DFT results

| Formula | Space group | System | Method | Remark | Result |
|---|---|---|---|---|---|
| cubic GaAs | F-43m, no. 216 | intrinsic-type stacking fault on the (111) plane, 2% biaxial tensile strain in the plane | HSE06 on r2SCAN geometries | - | electron potential-energy step across the fault, towards the cation face 0.014 eV |
| pair of neutral Ca and Hg atoms in vacuum | - | spin-polarized (unrestricted), lowest state found | scalar-relativistic r2SCAN | - | expectation value of the S² operator with the atoms 1.3 Å apart 2.01; expectation value of the S² operator with the atoms 1.4 Å apart 2.01; expectation value of the S² operator with the atoms 1.5 Å apart 2.01; expectation value of the S² operator with the atoms 1.6 Å apart 2.01; expectation value of the S² operator with the atoms 1.8 Å apart 2.00; expectation value of the S² operator with the atoms 2 Å apart 2.01 |
| ferroelectric orthorhombic ZrO2 | - | Rh replacing Zr (Rh_{Zr}) | r²SCAN | the spin is unsure | number of unpaired spins in charge state +3 2; number of unpaired spins in charge state +2 3; number of unpaired spins in charge state +1 2; number of unpaired spins in charge state 0 1; number of unpaired spins in charge state -1 0.0; number of unpaired spins in charge state -2 1 |
| 2×1-reconstructed Si(100) with both atoms of each dimer terminated by one H apiece | - | reaction Si-H* + AsH3 → Si-AsH2* + H2, 1.18 nm² supercell, gas pressure 10 Pa | transition-state theory on HSE06-D3(BJ)//r2SCAN+rVV10 | r2SCAN+rVV10 missed its lab check on sticking probabilities; with estimated vibrations | base-10 logarithm of the unimolecular rate constant from the adsorbed state in s⁻¹ at 250 °C -7.2 |
| amorphous InGaZnO4 | - | H atom (neighbours Ga at 1.55 Å (which has 2 O); nearest O at 1.77 and 2.83 Å) at an O vacancy holding one H (charge 0; as H on metal; the missing O was bonded to 1 In, 1 Ga and 1 Zn; nearest metals Ga at 1.6 Å, In at 1.8 Å, Ga at 2.6 Å, Ga at 3.5 Å and Ga at 3.6 Å) | LAK on r2SCAN geometries | a learned potential made the glass; the structure isn't a minimum in HSE06; this form is never the stable one in HSE06 | s-orbital spin population in the atom's PAW sphere 0.069 electrons |
| gas-phase oxidative addition Ir(MeCp) + H2O → IrH(MeCp)(OH) | - | - | ωB97X-D3(BJ) | - | entropy of reaction at 298 K and 1 bar -169.6 J/(mol K); ΔZPE_rxn 8.6 kJ mol⁻¹ |
| gas-phase dissociation RhCp(NCMe) → RhCp + MeCN | - | NCMe: acetonitrile | ωB97M-V//ωB97X-D3(BJ) | not checked against measurements | energy required to break the bond at T = 0 K 0.98 eV |
| the reaction cyclo[CH2CH2CH2CHCH]* → cyclo[CH2CH2CHCHCH]* + H* on Ir(211) | - | - | RPBE//rev-vdW-DF2 | - | barrier height from the adsorbed reactant to the transition state 0.27 eV; transition-state level on the energy profile, with the gas-phase reactant as zero -0.78 eV |
| α-quartz SiO2 | - | H interstitial defect paired with F replacing O (H_{i}–F_{O}), charge -1, spin 1/2, about C1 symmetry, nucleus: O with 2 Si at 1.59 to 1.71 Å, 3.02 Å from the atom with the most spin | DD-PBE0 on HSE06 geometries | this charge is never the stable one | Fermi contact hyperfine coupling a_iso of ¹⁷O -9.83 MHz; ¹⁷O axial hyperfine parameter b with A∥ = a + 2b -3.18 MHz; ¹⁷O C_Q -5.73 MHz; net unpaired spin inside the atomic Voronoi polyhedron 0.027 electrons |
| the gas-phase dissociative electron attachment e⁻ + Hf(OMe)4(NHMe2) → Hf(OMe)3(NHMe2)⁻ + OCH3 | - | - | B2GP-PLYP-D3(BJ)//ωB97X-D3(BJ) | not checked against measurements | thermodynamic threshold (T = 0 K) 5.23 eV |
| aqueous-phase complexation reaction Ti(OH)4(H2O)2 + C10H16N2O8 ⇌ Ti(C10H12N2O8)(H2O) + 5 H2O | - | ligand, in any protonation state: ethylenediaminetetraacetate | ωB97M-V/SMD//B3LYP-D4 with 12 explicit outer waters | not checked against measurements, and ωB97M-V/SMD's mean absolute error on binding constants is 1.8 log units | log K value for the reaction at 25 °C 19.6; standard reaction free energy ΔG° at 25 °C -112.0 kJ mol⁻¹ |
| amorphous 5:1:3 indium-gallium-zinc oxide | - | O atom (bonded to 3 In and 1 Ga; 3.37 Å from the defect) at interstitial H (charge -1; as a hydroxyl; nearest metals Zn at 2.6 Å, In at 2.8 Å, In at 2.9 Å, In at 3.1 Å and In at 3.1 Å) | HSE06 on r2SCAN geometries | such values missed their lab check; a learned potential made the glass; metals trap two of the electrons, and in HSE06 such forms are almost never as stable as charge +1; includes a lasting rearrangement of the glass; the sign means little, as η is near 1 | NQCC C_Q for ¹⁷O 3.22 MHz |
| sinoite (Si2N2O) | - | Al replacing Si (Al_{Si}), total spin moment of 1 μB in the 0 charge state and 0 μB in the -1 charge state | r2SCAN + one-dimensional multiphonon theory with HSE06 coupling | from an extrapolated curve; near or past the s-wave limit, so it only shows fast capture; such values missed their lab check badly, and real capture can be far faster | direct nonradiative multiphonon hole capture cross section at room temperature, initial charge state -1 1.7e-12 cm² |
| gas-phase dissociation Ag(dmae)⁻ (rearranged) → Ag⁻ + dmae | - | dmae: 2-dimethylaminoethoxo | ωB97M-V//ωB97X-D3(BJ) | not checked against measurements | reaction energy for dissociation at 0 K 2.00 eV |
| *MoCl2 → *MoCl + *Cl on Mo(110) predosed with carbon to 5.3 atoms nm⁻² | - | slab cell with a surface area of 1.12 nm² | r2SCAN+rVV10//rev-vdW-DF2 | the same calculation in rev-vdW-DF2 missed its lab check on clean surfaces' barriers; the surface itself rearranges; the layer rearranges into a higher form than its reference, and a lower one may exist; the layer has a lower arrangement that the search missed | transition-state energy relative to the separately adsorbed products 0.88 eV |
| an adlayer of SiH3 on Si-terminated CoSi2(111) | - | 1.12 nm² cell | RPBE//rev-vdW-DF2 | not checked against measurements | average formation energy per adsorbate at a coverage of 0.9 nm⁻², relative to gas-phase SiH4 and H2 -0.46 eV; average formation energy per adsorbate at a coverage of 1.8 nm⁻², relative to gas-phase SiH4 and H2 -0.46 eV; average formation energy per adsorbate at a coverage of 2.7 nm⁻², relative to gas-phase SiH4 and H2 -0.41 eV; average formation energy per adsorbate at a coverage of 3.6 nm⁻², relative to gas-phase SiH4 and H2 -0.33 eV; average formation energy per adsorbate at a coverage of 4.5 nm⁻², relative to gas-phase SiH4 and H2 -0.29 eV; average formation energy per adsorbate at a coverage of 5.4 nm⁻², relative to gas-phase SiH4 and H2 -0.18 eV |
| Ge(111) surface with each topmost Ge atom bonded to one H atom | - | etch step (*Ge)3GeH + H2O(g) + NH3(g) → (*Ge)3Ge(OH) + H2(g) + NH3(g) (H2O replacing H, with NH3 as the proton's relay), A_cell = 1.25 nm² | rev-vdW-DF2//r2SCAN+rVV10 | r2SCAN+rVV10 missed its lab check on barriers | activation energy from the adsorbed state 1.22 eV; energy of the transition state with respect to the infinitely separated reactants 0.68 eV; E_a,rev (from adsorbed products) 1.01 eV |
| beta-Ga2O3 | - | Mg interstitial defect (Mg_{i}) | DD-RSH-CAM + a hydrogenic model with r2SCAN's band mass | a lower state may be missing; the host's gap may be too wide; this method missed its lab check | (+2/+1) defect level above the top of the valence band 5.62 eV; (+2/+1) defect level below the bottom of the conduction band 0.12 eV; (+1/0) defect level above the top of the valence band 5.71 eV; (+1/0) defect level below the bottom of the conduction band 0.03 eV |
| Ca-Ti co-doped wurtzite Al0.67Sc0.33N with 2.08% Ca and 2.08% Ti on the cation sites | - | stress-free, Al30Sc16TiCaN48 SQS supercell, one configuration, monodomain | r2SCAN+rVV10 | this method missed its lab check | piezoelectric charge coefficient (d33) 25.9 pm/V; piezoelectric charge coefficient (d31) -9.2 pm/V; piezoelectric charge coefficient (d15) -2.4 pm/V; clamped-film piezoelectric coefficient d33,f along c 13.38 pm/V |
| bare C54 TiSi2(001) surface | - | reaction Ru(EtCp)(NC4H4) → C11H12NRu* + H* (by C-H scission; Ru(EtCp)(NC4H4) = (ethylcyclopentadienyl)(pyrrolyl)ruthenium), in-plane cell area 1.57 nm² | r2SCAN+rVV10 | this method missed its lab check on barriers; the slab has a lower form | energy of the transition state with respect to the separated reactants -3.39 eV |
| Σ3 (111) symmetric tilt boundary with [1-10] tilt axis in face-centered cubic rhodium | - | - | RPBE | not checked against measurements | separation work 3.56 J m-2 |
| gas-phase dissociative electron attachment e⁻ + HfCpH3 → HfCpH2 + H⁻ | - | - | CCSD(T)//ωB97X-D3(BJ) | not checked against measurements | thermodynamic threshold (T = 0 K) 2.64 eV |
| Ge-substituted GaN (P63mc, N-site dopant fraction 6.25%, dopant concentration 2.7×10²¹ cm⁻³) | - | periodic charge-neutral doping, pristine r2SCAN lattice constants, SOC not included | r²SCAN | not checked against measurements; the valence band edge is ill-defined | computed mean energy of the third-lowest minority-spin impurity band in the gap (above the valence band edge) 1.65 eV; computed bottom of the third-lowest minority-spin impurity band in the gap (above the valence band edge) 0.88 eV; computed top of the third-lowest minority-spin impurity band in the gap (above the valence band edge) 2.24 eV; filling of the third-lowest minority-spin impurity band in the gap 39 %; share on Ge of the third-lowest minority-spin impurity band in the gap 33 %; share on Ge's neighbors of the third-lowest minority-spin impurity band in the gap 30 % |
| aqueous conversion of [Cu(C2H8N2)(OH)] (distorted T-shaped, singlet, ligand bound by 2 amine N) to [Cu(C2H8N2)(OH)] (linear, singlet, ligand bound by 1 amine N) | - | ligand, in any protonation state: ethylenediamine | ωB97M-V/SMD//B3LYP-D4 with no outer waters | not checked against measurements | standard Gibbs free energy change at 25 °C -0.8 kJ mol⁻¹ |
| H_i at the Si3N4/GaN interface for both polarities of GaN | - | 2.5 Å deep in a-Si3N4 from interface 2 with the (000-1) N face of GaN, coordination 1 N (q = +1), 1 Si (q = -1) | TASK | one site in one model; the H stays a proton, with its electrons on the stack's own atoms; its depth differs with its charge; the same calculation in HSE06 missed its lab check | effective correlation energy U for defect charge q = 0 -1.86 eV |
| gaseous Ru(allyl)2(cod)⁻ | - | doublet, rearranged, anion of: bis(allyl)(1,5-cyclooctadiene)ruthenium | ωB97X-D3(BJ) | the ion is at best metastable | minimum interatomic separation between Ru and C 2.105 Å |
| the gas-phase dissociation Co(CO)2(NO)(CNMe)⁻ → Co(CO)2(NO)⁻ + CNMe | - | CNMe: methyl isocyanide | ωB97M-V//ωB97X-D3(BJ) | not checked against measurements; spin-contaminated | reaction energy for dissociation at 0 K 0.28 eV |
| slab model of the monoclinic HfO2 (110) surface (P21/c, free-standing, 8 cation layers) | - | 3 O replaced by NH on each surface per 38 Å² cell | HSE06 on r2SCAN+rVV10 geometries | not checked against measurements; sensitive to the arrangement of H; the k-mesh can miss a band edge | IP (average of both sides) 5.21 eV; average electron affinity (EA) of the top and bottom surfaces 1.10 eV; computed band gap (counting any surface states) 4.10 eV |
| SiFCH3(ads) → SiCH3(ads) + F(ads) on Si-terminated tetragonal WSi2(112) | - | - | rev-vdW-DF2 | this method missed its lab check; the surface itself rearranges | barrier height from the adsorbed reactant to the transition state 0.68 eV |
| Ni5Al3 | Cmmm | interstitial Al, having pushed one Ni off its site, with the a axis shorter than b | r2SCAN + dilute-defect thermodynamics | not checked against measurements; may not be converged with the cell's size; may depend on the cell's size | effective E_f of the defect in stoichiometric material at low T 4.17 eV |
| perovskite SrHfO3 with 1 Hf replaced by Ga and 1 O by F in a supercell of 8 formula units | - | lowest-energy config. found, stress = 0, SG P1, pseudocubic a ≤ b ≤ c | r2SCAN+rVV10 | not checked against measurements | cell parameter a 4.050 Å; b 4.051 Å; c-axis lattice constant 4.072 Å; formula-unit volume 66.79 Å^3; mean bridging-anion bond angle between neighbouring octahedra 158.5 degrees; greatest deviation of any interaxial angle from 90° 0.1 degrees |
| amorphous In-Ga-Zn oxide (In:Ga:Zn = 3:1:2) | - | O atom (bonded to 2 In, 1 Ga and 1 Zn; 2.93 Å from the defect) at an O vacancy (charge 0; the missing O was bonded to 1 In, 1 Ga and 2 Zn; nearest metals In at 1.4 Å, Zn at 1.8 Å, Zn at 2.6 Å, Ga at 3.0 Å and Ga at 3.6 Å) | HSE06 on r2SCAN geometries | such values missed their lab check; a learned potential made the glass | NQCC C_Q for ¹⁷O 3.42 MHz |